clean RuAl(110) surface, ordered monolayer of the sulfonic acid C6H6O3S (R-SO3H → RSO3* + ½ H2, R = phenyl), 3.19 molecules/nm², 2 per cell by BEEF-vdW on rev-vdW-DF2 geometries (remark: this kind of calculation missed its lab check; r2SCAN+rVV10's magnetism here may be an artefact; such changes were mostly too negative; a ring has leant over, and binds through its carbons) => change in work function on coating -1.26 eV